Compound & Case & Method & Remark & Kinetic energy of the atoms that stay (at the run's end, after 525 fs) [eV] & Gain in potential energy (at the run's end, after 525 fs) [eV] & Energy carried off by the damping that stands for the surrounding solid (at the run's end, after 525 fs) [eV] \\
\hline
clean β-Si$_3$N$_4$ (0001) surface after reconstruction & one impact of a neutral 50 eV Ar atom, perpendicular impact, aimed 0.67 Å laterally from a N atom lying 0.5 Å beneath the top and 1.64 Å from a Si atom 0.9 Å beneath the top, 0 K slab & r2SCAN molecular dynamics & one trajectory, not a mean & 3.51 & 7.71 & 33.38 \\